First-principles data

1. Nd₂PbSi₂Se₈ [#9]: r2SCAN+rVV10 (remark: 4f moments left out) net magnetic moment μ 0.00 Bohr magnetons per atom
2. In₉Ni₄Dy₁₁ [#65]: r2SCAN, with independent particles imaginary part of the film's refractive index at 193 nm 2.03, n_film(193 nm) 1.11